{"compound": "Rh₄Zn₂InSn", "space_group": "P4/mmm, tetragonal", "method": "r2SCAN meta-GGA", "interband ε2 (3 eV)": 12, "interband ε2 (5 eV)": 5.2}